Calculated properties

Compound	Space group	Case	Method	Remark	Result
CrB-type HfAl	-	-	HSE06 hybrid DFT	not checked against measurements	ρ₀λ product along a (constant mean free path approximation) 7.13 ×10⁻¹⁶ Ω m²; product of bulk resistivity and electron mean free path for current along b, with constant mean free path 22.4 ×10⁻¹⁶ Ω m²; (ρ₀λ)_c, constant mean free path 20.2 ×10⁻¹⁶ Ω m²; direction-averaged ρ₀λ product (constant mean free path approximation) 12.8 ×10⁻¹⁶ Ω m²
wurtzite GaN with Ca on 16.7% of the cation sites and Nb on 8.33% of the cation sites	-	stress-free, one quasi-random Ga36Ca8Nb4N48 cell, single domain	DFT (PBEsol)	the same calculation in r2SCAN+rVV10 missed its lab check	d33 7.3 pm/V; d31 -3.2 pm/V; d15 -4.8 pm/V; thin-film piezoelectric coefficient d33,f along c, substrate-clamped 4.53 pm/V
Al₃Sc	Pm3̄m	point defect Co_Al, chemical potentials bounded by the elemental phases or spontaneous vacancy formation, competing compounds not considered	RPBE on r²SCAN geometries	not checked against measurements	defect formation energy of dissolved Co, Al-rich chemical potentials, bulk Co reference 0.04 eV; defect formation energy of dissolved Co, Sc-rich chemical potentials, bulk Co reference -0.54 eV
freestanding (101)-oriented Hf₀.₅Zr₀.₅O₂ thin film 8 cation layers thick, cut from the ferroelectric orthorhombic Pca2_1 phase	-	polar axis along c, alternating Hf and Zr planes, 2 H₂O adsorbed per 37 Å² surface cell on each side	r²SCAN+rVV10	not checked against measurements; it may have no barrier to the lower form; only metastable	avg. bond length (cation layer no. 1 from the +P surface) 2.111 Å; avg. bond length (cation layer no. 2 from the +P surface) 2.126 Å; avg. bond length (cation layer no. 3 from the +P surface) 2.132 Å; avg. bond length (cation layer no. 4 from the +P surface) 2.127 Å; avg. bond length (cation layer no. 5 from the +P surface) 2.130 Å; avg. bond length (cation layer no. 6 from the +P surface) 2.120 Å
amorphous Si3N4 with 4.3 NH2 and 4.3 NH per nm², carrying the product of N-H* + MoF6 → N-MoF5* + HF	-	H2 adsorbed, 1.16 nm² cell	r²SCAN+rVV10	not checked against measurements; one patch of a glass that a learned potential made; the precursor's own reaction is doubtful; the slab has a lower form	molecular adsorption energy, E(surface + molecule) − E(surface) − E(molecule) -0.08 eV
wz-Ga₀.₇₅Sc₀.₂₅N with a cation-site Gd concentration of 16.7%	-	zero stress, single Ga₂₈Sc₁₂Gd₈N₄₈ SQS, monodomain state	r2SCAN meta-GGA	not checked against measurements	elastic stiffness C11 238 GPa; elastic stiffness C12 131 GPa; elastic stiffness C13 117 GPa; elastic stiffness C33 196 GPa; elastic stiffness C44 69 GPa
BCl₃ on the bare GaN(101̄0) surface	-	adsorbed as the whole molecule, 1.01 per square nanometre	rev-vdW-DF2//r²SCAN+rVV10	not checked against measurements; at best metastable, as a reacted form is lower in r2SCAN+rVV10	E_ads (negative for stable adsorption) -0.50 eV
GaSb	-	point defect Cᵢ, atoms exchanged with reservoirs of the pure elements	HSE06 hybrid DFT	an unsure finite-size correction; a lower state may be missing; not checked against measurements	E_form (EF at midgap) 4.77 eV; energetically most favorable charge state, Fermi level halfway between VBM and CBM 0.00 e; E_form at the VBM (q = +1) 4.63 eV; E_form at the VBM (q = 0) 4.77 eV